Mo(acac)3-based thermal ALD of molybdenum on molybdenum (110) with H₂ as the reactant gas (doses: 10 Pa for 2 s then 100 Pa for 10 s, with 5 s purges, acac: acetylacetonate) was studied in a mean-field microkinetic model on rev-vdW-DF2 (worse than guessing on published processes) (remark: this model missed its lab check; the precursor already loosens a ligand as it lands; the model has no sink for the precursor's carbon, so any that stays limits growth; no growth of Mo, with solid MoC favoured; that may be false, as this functional puts deposition too far uphill), where its net Mo growth per cycle (100 °C) equals 0.00 atoms/nm², its net Mo growth per cycle (200 °C) equals 0.00 atoms/nm², its net Mo growth per cycle (300 °C) equals 0.00 atoms/nm² and its net Mo growth per cycle (400 °C) equals 0.00 atoms/nm².